Computed values

* thermal ALD of RuAl on Al-terminated RuAl(100) from Ru(Me-amd)2(CO)2, then Al(CH3)2Cl, then H2, doses: 10 Pa for 2 s then 100 Pa for 10 s then 100 Pa for 10 s, with 5 s purges, Me-amd: N,N'-dimethylacetamidinate: a mean-field microkinetic model on RPBE//rev-vdW-DF2 (worse than guessing on published processes) (remark: this model missed its lab check; depends on steps whose barriers are unknown; growth from the precursor alone may be false; the precursor already loosens a ligand as it lands; the model has no sink for the precursor's carbon, so any that stays limits growth; the cycles deposit an excess of the co-reactant's metal; the co-reactant alone keeps depositing its own metal) net growth per cycle (GPC) of Al at 300 °C 2.5 atoms/nm², net growth per cycle (GPC) of Ru at 300 °C 0.00 atoms/nm², net growth per cycle (GPC) of Al at 400 °C 96 atoms/nm², net growth per cycle (GPC) of Ru at 400 °C 0.00 atoms/nm²